{"formula": "Σ11 (332)[1-10] symmetric tilt grain boundary in bcc Mo", "case": "cutoff 450 eV, 38-site bicrystal, shortest transverse dimension 4.5 Å, GBs spaced 13 Å, strained in tension along the normal at 0 K with transverse lattice vectors frozen", "xc": "PBEsol", "remark": "not checked against measurements; usually a few % past an instability", "ideal tensile strength (the highest normal stress) [GPa]": 29.7}
{"formula": "cubic AlP", "sg": "#216", "case": "under uniaxial tension along [100], all other stress components relaxed", "xc": "RPBE", "remark": "the same calculation in r2SCAN missed its lab check; in r2SCAN an instability sets in before the peak", "ideal tensile strength (first peak of the true stress) [GPa]": 29.1}
{"formula": "fcc Cu bicrystal with substitutional Ti at its Σ5 (210)[001] symmetric tilt boundary", "case": "GB area per Ti atom 0.14 nm², pulled perpendicular to the GB at 0 K with Poisson contraction suppressed, GBs spaced 12 Å apart in a 30-site bicrystal of minimum transverse size 3.6 Å", "xc": "RPBE", "remark": "not checked against measurements; a rearranged structure's, as its atoms slid first; usually a few % past an instability", "ideal tensile strength (the highest normal stress) [GPa]": 13.2}
{"formula": "tetragonal BaTiO3", "sg": "#99", "case": "tetragonal perovskite structure, tensile loading in the [111] direction, all other stress components relaxed", "xc": "HSE06 on r²SCAN geometries", "remark": "the same calculation in r2SCAN missed its lab check; in r2SCAN the structure is unstable, or nearly so, even before it's strained; the structure may change to another form before the highest stress; earlier instabilities weren't tested", "ideal tensile strength (estimated at r2SCAN's peak strain) [GPa]": 11.2}
{"formula": "cubic BAs", "sg": "#216", "case": "under uniaxial tension along [221], all other stress components relaxed", "xc": "r2SCAN", "remark": "this method missed its lab check", "ideal tensile strength (first peak of the true stress) [GPa]": 29.0, "ratio of the ideal strength to the Young's modulus": 0.088}
{"formula": "TiN", "sg": "Fm-3m", "case": "ordered alloy with P on 1 of 8 N sites, neutral Ti8N7P cell of symmetry Fm-3m, in tension along [100], other stresses relaxed", "xc": "RPBE", "remark": "not checked against measurements; earlier instabilities weren't tested; the pure host has one before its peak", "ideal tensile strength (first peak of the true stress) [GPa]": 25.3, "engineering tensile strain at the peak stress [%]": 13.7, "change in the ideal tensile strength from the pure host's [%]": -4.2}
{"formula": "W", "sg": "#229", "case": "ordered alloy with Cr substituting for 1 of 16 W atoms, W15Cr cell in Pm-3m, no net charge, uniaxial-stress tension in [100], other stress components zero", "xc": "RPBE", "remark": "not checked against measurements; earlier instabilities weren't tested", "ideal tensile strength (first peak of the true stress) [GPa]": 26.7, "engineering tensile strain at the peak stress [%]": 12.5, "change in the ideal tensile strength from the pure host's [%]": -2.7}
{"formula": "P", "sg": "Cmce", "case": "black-phosphorus-type structure, axes a < c < b, in tension along [010], other stresses relaxed", "xc": "optB88-vdW", "remark": "the same calculation in r2SCAN+rVV10 missed its lab check; in r2SCAN+rVV10 an instability sets in before the peak", "ideal tensile strength (first peak of the true stress) [GPa]": 2.18}
{"formula": "cubic RhSi", "sg": "#198", "case": "B20 structure, uniaxial tension along [100]", "xc": "PBEsol", "remark": "the same calculation in r2SCAN missed its lab check", "ideal tensile strength (first peak of the true stress) [GPa]": 8.56}
{"formula": "orthorhombic HfO2", "sg": "#29", "case": "polar orthorhombic, shortest axis b and longest a, tensile loading along [010] with the other five stress components relaxed", "xc": "PBEsol", "remark": "the same calculation in r2SCAN missed its lab check", "ideal tensile strength (first peak of the true stress) [GPa]": 40.9}